First-principles data

At the r2SCAN meta-GGA level, CdZn4SSe4 in Imm2 (+2.4% shear strain between [001] and [100]) shows a mean distance to the nearest neighbour of 2.424 Å, a shortest distance from Zn to its first shell of neighbours of 2.332 Å and a longest distance from Zn to its first shell of neighbours of 2.470 Å.

At the rev-vdW-DF2 level, In₂BeSiC₂ in P6̄m2, No. 187 (in the unit cell of BeAg₂SiC₂) shows a mean distance to the nearest neighbour of 2.065 Å and a mean distance from the In site to its 6 nearest neighbours of 2.624 Å.

At the DFT (PBEsol) level, NbW3 in Pm-3m (on the lattice of NbZn3) shows a mean distance to the nearest neighbour of 2.742 Å and a mean distance from the W site to its 12 nearest neighbours of 2.742 Å.

According to DFT (PBE), ordered Mg₀.₅Cd₀.₅Se in P3m1, No. 156 (in the unit cell of MgZnSe₂) has a mean distance to the nearest neighbour of 2.523 Å and a mean distance from the Cd site to its 4 nearest neighbours of 2.578 Å.

At the DFT (PBE) level, ordered Si₂.₅Ge₀.₅C₂ in I4̄, No. 82 (+1% biaxial strain parallel to (001), zero out-of-plane strain) shows a mean distance to the nearest neighbour of 1.973 Å, a shortest distance from Ge to its first shell of neighbours of 2.281 Å and a longest distance from Ge to its first shell of neighbours of 2.281 Å.

At the DFT (PBEsol) level, ordered Ga₀.₅Al₀.₅N in P3m1, No. 156 (in the unit cell of InAlN₂) shows a mean distance to the nearest neighbour of 2.018 Å and a mean distance from the Ga site to its 4 nearest neighbours of 2.052 Å.

According to rev-vdW-DF2, AlPN2 in P3m1 (on the lattice of AlBN2) has a mean distance to the nearest neighbour of 1.774 Å and a mean distance from the P site to its first shell of neighbours of 1.858 Å.

According to DFT-LDA, CdPbCs₂Br₆ in Pmm2, No. 25 (in the unit cell of Cs₂PbZnBr₆) has a mean distance to the nearest neighbour of 2.865 Å and a mean distance from the Cd site to its 3 nearest neighbours of 2.528 Å.

At the rev-vdW-DF2 level, an isolated sheet of GeSb₂S₄ (in-plane ε_xx = ε_yy = -1%) shows a mean distance to the nearest neighbour of 2.648 Å, a height between the outermost atoms of 10.16 Å, a shortest distance from Ge to its first shell of neighbours of 2.499 Å and a longest distance from Ge to its first shell of neighbours of 2.499 Å.

At the DFT (PBEsol) level, NiCoTiSi₆ in P3m1, No. 156 ([0001], [112̄0] shear strain component = +1.5%) shows a mean distance to the nearest neighbour of 2.311 Å, a shortest distance from Si to its first shell of neighbours of 2.251 Å and a longest distance from Si to its first shell of neighbours of 2.870 Å.

According to DFT (PBE), VBiO₄ in P4̄m2, No. 115 (in the unit cell of BiTaO₄) has a mean distance to the nearest neighbour of 2.080 Å and a mean distance from the V site to its 4 nearest neighbours of 1.948 Å.

According to DFT (PBE), LuF₃ in P3̄m1, No. 164 (ε = -3.6% along [0001], all other strain components zero) (remark: doubtful) has a mean distance to the nearest neighbour of 2.166 Å, a shortest distance from Lu to its first shell of neighbours of 2.049 Å and a longest distance from Lu to its first shell of neighbours of 2.282 Å.